Simulation summary

| Compound | Space group | System | Theory | Remark | Result |
|---|---|---|---|---|---|
| ScCd₂CuTe₄ | #121 | - | DFT (r2SCAN) | - | compression modulus 44 GPa |
| Zn₇S₂Te₅ | #160 | - | Stillinger-Weber (force field) | - | elastic tensor component C44 24.76 GPa; Poisson's ratio (Voigt–Reuss–Hill average) 0.329; aggregate compressional wave velocity VP 4.724 km/s; speed of sound (shear waves, polycrystal) 2.385 km/s; elastic Debye temperature θD 269.2 K |
| NbHfCS | #187 | - | DFT (PBEsol) | - | mean atomic volume 13.9 Å3/atom |
| ordered Ta₀.₇₅Nb₀.₂₅FeCoGa | #215 | - | DFT (PBEsol) | - | net spin moment 0.25 μ_B/atom |
| SnW₂S₆ | #156 | -3% biaxial strain in the (0001) plane | DFT-LDA | - | DOS within ~0.2 eV of EF 0.146 states/eV per atom |
| BiIrPb₂O₆ | #148 | - | DFT (r2SCAN) | - | softest optical mode frequency at q = 0 (negative if unstable) 77.25 cm⁻¹ |
| Au₄PdCa₅ | #123 | - | DFT (r2SCAN) | - | density 7.878 g cm⁻³; average nearest-neighbor distance 3.097 Å; unit-cell parameter a 3.584 Å; cell parameter along the c axis 17.97 Å; first-shell ⟨d⟩ at the Au site 3.245 Å |
| BiFeCu | #129 | +1.6% uniaxial strain along [001], other dimensions held | HISS | - | DOS within ~0.2 eV of EF 0.216 states/eV per atom; spin polarisation near the Fermi level 20.34 %; maximum local spin moment 3.061 μB |
| ZrHf₄BN₄ | #87 | - | DFT (r2SCAN) | - | mean atomic volume 12.1 Å3/atom |
| C₃Br₅AuClN | #11 | - | HSE06+D3 | doubtful: the cell's symmetry or starting geometry may have kept it from a lower structure | density 3.864 g cm⁻³; unit-cell parameter a 6.664 Å; unit-cell parameter b 9.906 Å; cell parameter along the c axis 9.072 Å; β angle of the conventional unit cell 101.8 ° |
| RuF₂Br₂ | #65 | - | hybrid DFT (HSE06) | not the ground state | calculated band-gap energy 1.96 eV |
| AlZnY₂ | #123 | - | HSE12 | - | calculated band-gap energy 0.00 eV |